Computed values

compound & space group & case & method & remark & result \\
\hline
tetragonal HfCr₂In & P4/mmm & - & DFT-r2SCAN & not the ground state & shear modulus (Hill average) 70.50 GPa; Young's modulus (Hill average) 174.0 GPa; elastic constant C11 206.4 GPa; elastic constant C12 54.11 GPa; elastic constant C13 79.38 GPa; elastic constant C33 147.1 GPa \\
cubic Si₃As₄ & P4̄3m & -1.5% uniaxial strain along [111] & DFT-PBEsol & - & lowest optical phonon at the zone centre (negative if imaginary) 88.10 cm⁻¹ \\
Zr3GeP & Cmcm & - & HSEsol & - & density of states within about 0.2 eV of the Fermi level 0.476 states/eV per atom \\
Pb5Bi2O2 & P4/mmm & - & SevenNet-0 (machine-learned potential) & doubtful: it relaxed to a cell whose proportions differ from the given one's by over 8% & volume 29 Å³ per atom \\
tetragonal RbGaHf₂O₆ & P4/mmm & +3% biaxial strain in the (110) plane & DFT-r2SCAN & - & volume 15 Å³ per atom \\
trigonal TiPt₂Se₃Te₃ & P31m & - & HSE06+D3(BJ) & - & theoretical smallest direct gap 0.464 eV \\
Ti2VPtN & P4/mmm & -0.5% biaxial strain in the (110) plane & DFT-r2SCAN & - & theoretical band gap 0.0 eV \\
monoclinic K₄ThS₄ & C2/m & - & DFT-r2SCAN & doubtful & hole mass (harmonic mean over directions) 1.899 m_e \\
monoclinic ZnInSnN₃ & Cc & - & DFT-r2SCAN & - & hole mass (harmonic mean over directions) 0.173 m_e \\
orthorhombic MoRuCoAl & Pmmm & - & DFT-PBEsol & - & elastic Debye temperature 443.0 K \\
tetragonal SrNiRuGe₂ & I4̄m2 & -0.8% biaxial strain in the (100) plane & DFT-r2SCAN & - & volume 18 Å³ per atom \\
tetragonal Ca₂LuAu₇P₃ & I4̄m2 & - & DFT-r2SCAN & - & volume 20 Å³ per atom \\
tetragonal Fe₆PtPdNi₂ & P4mm & -4.5% biaxial strain in the (001) plane, other dimensions held & HISS & - & theoretical band gap 0.0 eV \\
triclinic Cd₂Mn₂SSe₃ & P1 & -1.2% uniaxial strain along [001] & PBEsol+DMFT & - & largest lasting moment of a d shell in the paramagnet 4.817 μB; largest instantaneous moment of a d shell 4.836 μB \\
SrNiO3 & P63mc & -2.25% biaxial strain in the (11-20) plane, other dimensions held & DFT-HSE06 & - & theoretical band gap 3.0 eV \\
tetragonal Pd₄Au₅ & I4/mmm & - & DFT-PBEsol & - & volume 16 Å³ per atom \\